First-principles data

At the r2SCAN with spin–orbit coupling level, CrIr5 (Cmmm) shows a magnetic anisotropy constant of 4.66 MJ/m³, a magnetic anisotropy energy of 2.4 meV per magnetic atom and a spin magnetisation of 0.16 T.

At the r²SCAN level, L12 AgPt3 (Pm-3m) shows a shear modulus of 64.2 GPa, a Young's modulus of 176 GPa, a Poisson ratio of 0.37, a density of 18.4 g/cm³, a hydrostatic bulk modulus of 223 GPa and a universal anisotropy index of 0.65.